Computed values

## monoclinic ordered InAs0.625Sb0.375 (Pm), Cd-for-In substitution (Cd_In) (site 8 of 8), 1 in 16
SevenNet-0+D3(BJ) (machine-learned potential) results
substitution energy: 0.14 eV

## monoclinic SnGe5 (Cm), neutral vacancy on the Sn sublattice (V_Sn) (site 1 of 2), 36-atom cell
DFT (r2SCAN) results
average outward displacement of the defect's nearest neighbors: -0.367 Å
largest host-atom relaxation distance: 0.568 Å